Computed values

## Hf1 Mg1 S6 Sc2 (R3, rhombohedral)
DFT-r2SCAN results
magnitude of the Hf quadrupole coupling constant: 140 MHz
maximum hafnium nuclear quadrupole resonance (NQR) frequency: 30.0 MHz